Within DFT-PBEsol, Sn₂Ge₄TeS₅ (Pm) is found to have a mixing energy relative to SnGe₂Te₃ and SnGe₂S₃ in the P21/m structure of 25.12 meV atom⁻¹.
Within DFT-PBEsol, Sn₂Ge₄Te₅S (Pm) is found to have a mixing energy relative to SnGe₂Te₃ and SnGe₂S₃ in the P21/m structure of 2.883 meV atom⁻¹.